Cu4In2SnSb (space group Pm) by vdW-DF-cx (remark: doubtful: it includes the strain energy of another functional's geometry) → formation energy per atom 0.0 eV/atom
ordered Hf0.5Zr0.5Pd2In (space group P-6m2) by r²SCAN → formation energy per atom -0.7 eV/atom